Simulation summary

r2SCAN meta-GGA run on Sc2O2Te [P-3m1] finished: density = 5.22 g/cm³, energy above competing phases = 111 meV/atom, cohesive energy = 6.14 eV/atom, states at Fermi level = 0.05 per eV per atom
r2SCAN meta-GGA run on Ca26TeS27 [I4/mmm] finished: density = 2.68 g/cm³, energy above competing phases = 40 meV/atom, cohesive energy = 4.85 eV/atom
r2SCAN+rVV10 run on Ac2TlIn [Pm-3m] finished: density = 9.38 g/cm³, energy above competing phases = 34 meV/atom, cohesive energy = 3.69 eV/atom, states at Fermi level = 0.69 per eV per atom
r2SCAN meta-GGA run on SmCdSn [Pnma] finished: density = 8.14 g/cm³, energy above competing phases = 32 meV/atom, states at Fermi level = 0.55 per eV per atom
r2SCAN meta-GGA run on NaGdS2 [C2/m] finished: density = 4.43 g/cm³, energy above competing phases = 12 meV/atom, cohesive energy = 4.84 eV/atom
DFT (PBE) run on Th8S7 [Fm-3m] finished: density = 9.37 g/cm³, energy above competing phases = 53 meV/atom, cohesive energy = 6.46 eV/atom, states at Fermi level = 0.82 per eV per atom
r2SCAN+rVV10 run on BaPbOI2 [C2/m] finished: density = 5.94 g/cm³, cohesive energy = 3.98 eV/atom
r2SCAN meta-GGA run on Pb3ZnSnGe4O14 [C2] finished: density = 6.74 g/cm³, energy above competing phases = 29 meV/atom, cohesive energy = 4.65 eV/atom
r2SCAN meta-GGA run on KAlSi [P4/nmm] finished: density = 2.09 g/cm³, energy above competing phases = -60 meV/atom, cohesive energy = 3.19 eV/atom, states at Fermi level = 0.15 per eV per atom
r2SCAN+rVV10 run on LaZrSi [I4/mmm] finished: density = 5.66 g/cm³, energy above competing phases = 78 meV/atom, cohesive energy = 5.65 eV/atom, states at Fermi level = 0.72 per eV per atom
r2SCAN meta-GGA run on CdSnP2S6 [P-31c] finished: density = 3.29 g/cm³, energy above competing phases = 39 meV/atom, cohesive energy = 3.32 eV/atom
r2SCAN+rVV10 run on KNa3Th2P4 [P-3m1] finished: density = 4.52 g/cm³, energy above competing phases = 19 meV/atom, cohesive energy = 4.12 eV/atom
r2SCAN+rVV10 run on MgCl2 [P42/nmc] finished: density = 2.06 g/cm³, cohesive energy = 3.59 eV/atom [lab value: MgCl2 (R-3m): cohesive energy = 247.4 kcal/mol (298 K); MgCl2 (chloromagnesite, R-3m): density = 2.333 g/cm³ (298 K, X-ray diffraction)]
r2SCAN meta-GGA run on Mg7O6(OH)2 [P-3m1] finished: density = 3.31 g/cm³, energy above competing phases = 10 meV/atom, cohesive energy = 4.95 eV/atom
r2SCAN meta-GGA run on RaRh2 [Fd-3m] finished: density = 11.18 g/cm³, energy above competing phases = 133 meV/atom, cohesive energy = 4.04 eV/atom, states at Fermi level = 0.98 per eV per atom
r2SCAN meta-GGA run on LuPd2Si2 [I4/mmm] finished: density = 8.91 g/cm³, energy above competing phases = -56 meV/atom, cohesive energy = 5.27 eV/atom, states at Fermi level = 0.43 per eV per atom
r2SCAN meta-GGA run on PrAuSi [P63/mmc] finished: density = 8.94 g/cm³, energy above competing phases = -25 meV/atom, states at Fermi level = 0.49 per eV per atom
r2SCAN+rVV10 run on PdHfF8 [C2/m] finished: density = 5.80 g/cm³, energy above competing phases = 153 meV/atom, cohesive energy = 4.42 eV/atom
r2SCAN meta-GGA run on RuAl3Si2 [I4cm] finished: density = 4.26 g/cm³, energy above competing phases = 64 meV/atom, cohesive energy = 4.74 eV/atom, states at Fermi level = 0.15 per eV per atom
r2SCAN meta-GGA run on YAlO3 [Pnma] finished: density = 5.35 g/cm³, energy above competing phases = -2 meV/atom, cohesive energy = 6.89 eV/atom [lab value: density = 5.35 g/cm³ (perovskite, from unit-cell volume)]
DFT (PBE) run on Mg3Cu5As4 [P4mm] finished: density = 5.86 g/cm³, energy above competing phases = 21 meV/atom, cohesive energy = 3.08 eV/atom, states at Fermi level = 0.32 per eV per atom
r2SCAN meta-GGA run on K2ZnO2 [Ibam] finished: density = 3.49 g/cm³, energy above competing phases = -18 meV/atom, cohesive energy = 3.25 eV/atom [lab value: density = 3.36 g/cm³ (single crystal, directly measured, not X-ray)]
r2SCAN meta-GGA run on NdMg2Ni [Cmcm] finished: density = 4.83 g/cm³, energy above competing phases = 0 meV/atom, states at Fermi level = 0.60 per eV per atom
r2SCAN+rVV10 run on CsPdSi [P4/nmm] finished: density = 5.33 g/cm³, energy above competing phases = 72 meV/atom, cohesive energy = 3.69 eV/atom, states at Fermi level = 0.36 per eV per atom
r2SCAN meta-GGA run on BaPd2P2 [P4/mmm] finished: density = 6.54 g/cm³, energy above competing phases = -9 meV/atom, cohesive energy = 4.31 eV/atom, states at Fermi level = 0.21 per eV per atom
r2SCAN meta-GGA run on LaGaO3 [Imma] finished: density = 7.23 g/cm³, cohesive energy = 6.02 eV/atom [lab value: LaGaO3 (perovskite, Pnma): density = 7.208 g/cm³ (from unit-cell volume)]
DFT (PBE) run on Pt4Ge3P [Pm] finished: density = 12.77 g/cm³, energy above competing phases = 99 meV/atom, cohesive energy = 5.00 eV/atom, states at Fermi level = 0.33 per eV per atom
r2SCAN+rVV10 run on antifluorite Li2Se finished: density = 2.91 g/cm³, energy above competing phases = -329 meV/atom, cohesive energy = 3.40 eV/atom [lab value: density = 2.91 g/cm³, cohesive energy = 224 kcal/mol (298 K)]
r2SCAN+rVV10 run on LaCI [C2/m] finished: density = 5.42 g/cm³, cohesive energy = 5.57 eV/atom, states at Fermi level = 0.32 per eV per atom
r2SCAN meta-GGA run on YF3 [P63/m] finished: density = 4.54 g/cm³, energy above competing phases = 18 meV/atom, cohesive energy = 6.16 eV/atom [lab value: YF3 (Pnma): density = 5.07 g/cm³, cohesive energy = 6.14 eV per atom (heats of formation)]
r2SCAN+rVV10 run on Na2HfBr6 [R-3] finished: density = 4.38 g/cm³, energy above competing phases = -20 meV/atom, cohesive energy = 3.68 eV/atom
r2SCAN meta-GGA run on MgNiSn [Pnma] finished: density = 6.35 g/cm³, cohesive energy = 3.43 eV/atom, states at Fermi level = 0.323 per eV per atom